Q: What does r2SCAN+rVV10 with HSE06 band edges give for Fm-3m LiF(100) on I41/a SrZnF4(001)?
A: The valence offset (film less substrate) is 0.590 eV and the conduction offset (film less substrate) is 4.78 eV.

Q: What does r2SCAN+rVV10 with HSE06 band edges give for the NaF (100) [Fm-3m]/AlO2H (100) [Pnma] heterojunction?
A: The valence offset (film less substrate) is -1.53 eV and the conduction offset (film less substrate) is -0.544 eV.

Q: What does r2SCAN+rVV10 with HSE06 band edges give for Fm-3m AgBr(100) on C2/c Ba2ZnO3(001)?
A: The valence offset (film less substrate) is 1.06 eV and the conduction offset (film less substrate) is -1.47 eV.

Q: What does r2SCAN+rVV10 with HSE06 band edges give for the Li2S (110) [Fm-3m]/Ge (110) [Fd-3m] heterojunction, coincidence cell 2?
A: The valence offset (film less substrate) is -3.15 eV and the conduction offset (film less substrate) is 0.499 eV.

Task: estimate the r2SCAN+rVV10 with HSE06 band edges result for the NaI (100) [Fm-3m]/Na3OCl (100) [Pm-3m] heterojunction.
Answer: valence offset (film less substrate) -0.209 eV and conduction offset (film less substrate) 0.599 eV

Q: What does r2SCAN+rVV10 with HSE06 band edges give for the CdF2 (111) [Fm-3m]/NaBiO3 (0001) [R-3] heterojunction?
A: The valence offset (film less substrate) is -2.40 eV and the conduction offset (film less substrate) is 0.194 eV.

Q: What does r2SCAN+rVV10 with HSE06 band edges give for the NaF (100) [Fm-3m]/Na2HgO2 (110) [I4/mmm] heterojunction?
A: The valence offset (film less substrate) is -3.11 eV and the conduction offset (film less substrate) is 2.94 eV.

Task: estimate the r2SCAN+rVV10 with HSE06 band edges result for the CaSb2O6 (10-12) [P-31m]/ZnGa2S4 (100) [I-4] heterojunction.
Answer: valence offset (film less substrate) -2.22 eV and conduction offset (film less substrate) -0.987 eV

Task: estimate the r2SCAN+rVV10 with HSE06 band edges result for the MgBr2 (0001) [P-3m1]/AlGaAs2 (112) [P-4m2] [zincblende (110)] heterojunction.
Answer: valence offset (film less substrate) -2.47 eV and conduction offset (film less substrate) 1.24 eV

Q: What does r2SCAN+rVV10 with HSE06 band edges give for the ZrO2 (001) [P42/nmc]/SrSiO3 (100) [C2/c] heterojunction, coincidence cell 2?
A: The valence offset (film less substrate) is 0.310 eV and the conduction offset (film less substrate) is -0.455 eV.

Q: What does r2SCAN+rVV10 with HSE06 band edges give for the Ca3SiO (110) [Pnma]/Pd3P2S8 (0001) [P-3m1] heterojunction?
A: The valence offset (film less substrate) is 2.12 eV and the conduction offset (film less substrate) is 0.146 eV.

Task: estimate the r2SCAN+rVV10 with HSE06 band edges result for the K2S (111) [Fm-3m]/MgBe2N2 (0001) [P-3m1] heterojunction.
Answer: valence offset (film less substrate) 1.22 eV and conduction offset (film less substrate) -0.855 eV

Task: estimate the r2SCAN+rVV10 with HSE06 band edges result for the GeO2 (110) [P42/mnm]/Ga4GeO8 (001) [C2/m] heterojunction.
Answer: valence offset (film less substrate) 0.459 eV and conduction offset (film less substrate) -0.0391 eV

Q: What does r2SCAN+rVV10 with HSE06 band edges give for the Ho2O2Se (0001) [P-3m1]/GaN (0001)A [P63mc] heterojunction (remark: 4f levels left out)?
A: The valence offset (film less substrate) is 1.30 eV and the conduction offset (film less substrate) is 1.06 eV.

Task: estimate the r2SCAN+rVV10 with HSE06 band edges result for the SiO2 (10-10) [P3221]/CaSnO3 (0001) [R-3] heterojunction.
Answer: valence offset (film less substrate) -0.702 eV and conduction offset (film less substrate) 2.36 eV

Task: estimate the r2SCAN+rVV10 with HSE06 band edges result for the LiCl (100) [Fm-3m]/BaTe3 (001) [P-421m] heterojunction.
Answer: valence offset (film less substrate) -1.76 eV and conduction offset (film less substrate) 4.75 eV